Calculated properties

formula & space group & system & functional & remark & N(E) within ~0.2 eV of E$_F$ [states/eV per atom] \\
\hline
(11$\bar{2}$0) rhombohedral Sc$_2$Zr$_3$Zn$_2$ surface & R3m & 4.8 Å slab & r2SCAN & doubtful: the average over energy may be far from the value at the Fermi level itself, and can even change the other way & 1.216 \\